Simulation summary

| formula | system | functional | mean nearest-neighbor separation [Å] | separation of the film's two opposite outermost atomic planes [Å] | separation of the closest pair of atoms [Å] |
|---|---|---|---|---|---|
| TiN (titanium mononitride) | (001) facet, 10.6-Å-thick slab | GGA-PBE | 2.078 | 8.610 | 2.006 |